crystal  symmetry  method  shear modulus G [GPa]  elastic modulus (E) [GPa]  experiment
Ti3V2O8  P42/nnm  r2SCAN+U  85  215  -
NiFeO5P  Pnma  r2SCAN+U  62  165  -
Cr2MnO6  P42/mnm  r2SCAN+U  116  301  -
CoZnCa3O6  R-3c  r2SCAN+U  70  180  -
Ir2Mg2SrBa3O12  Pn-3m  r²SCAN  81  203  -
θ-alumina  C2/m  r²SCAN  113  287  Al2O3 (phase not stated): shear modulus = 152 GPa (ceramic, 298 K, 99.5% pure), Young's modulus = 380 GPa (fiber)
Mn2ZnS3  Cmc21  r²SCAN  22  59  -
Mn2AgAl  Fm-3m  r²SCAN  35  93  -
TcScCuS4  Imm2  r²SCAN  37  98  -
Co2Si3O8  I212121  r²SCAN  35  88  -
MoTi4  I4/m  PBEsol  46  123  -
Co18Lu13H24  P4/mmm  r²SCAN  57  148  -
Fe8Zn3CuO16  P-4m2  r2SCAN+U  72  190  -
IrBa2HO3  Immm  r²SCAN  51  133  -
BaCo3P4O14  P21/c  r2SCAN+U  46  119  -
chromium dinitride (CrN2)  P-6m2  r²SCAN  253  610  -
iron diboride (FeB2)  R-3m  r²SCAN  188  442  -
CoMgO3  Fddd  r2SCAN+U  87  217  -
CuZr2N3  R3m  r²SCAN  79  209  -
GaSbSe  Pm  r²SCAN  19  46  -
Be2SiC2  P-4m2  r2SCAN+rVV10  232  515  -
CmFe3Si2  P6/mmm  r²SCAN  66  169  -
Fr2RaSrBi2  Pmc21  r2SCAN+rVV10  8.2  21.4  -
VMg4O5  R-3m  r²SCAN  116  284  -
Pt2FeMn  P4/mmm  r²SCAN  88  229  -
Sn2InRh4Co2Ti2Li  I4/mmm  PBEsol  68  180  -
LiFe3Hf2V2O12  R3  r2SCAN+U  60  161  -
GaFe2YC  Cmcm  r²SCAN  56  147  -
Zn2PtSc  P4/mmm  r²SCAN  45.7  122  -
PtNiCo6  Fm-3m  r²SCAN  90  235  -
scandium carbodiimide (Sc2(CN2)3)  R-3c  r²SCAN  32  85  -
WMn2ZnO6  R3  r2SCAN+U+rVV10  42.8  117  -